Calculated properties

formula  space group  system  method  remark  result  expt.
rock-salt TlCl  Fm-3m  on the lattice of KCl  PBE  without LO-TO splitting  maximum zone-center phonon frequency (no LO-TO splitting) 84 1/cm  unstrained TlCl (Pm-3m): zone-centre TO phonon = 63 cm⁻¹ (infrared reflectivity oscillator fit)
anti-Ruddlesden–Popper Ba4As2O  I4/mmm  +0.8% biaxial strain in the (100) plane  PBEsol  -  electron effective mass m* 0.20 m0  -
tetragonal N5 Ti1 W4  I4/m, tetragonal  P = 3 GPa  SevenNet-l3i5 (machine-learned potential)  -  volume per atom 10.2 A^3/atom  -
tetragonal Ca2 Cr1 O6 Ti1  P4/mmm, tetragonal  -  PBEsol  -  volume per atom 10.9 A^3/atom  -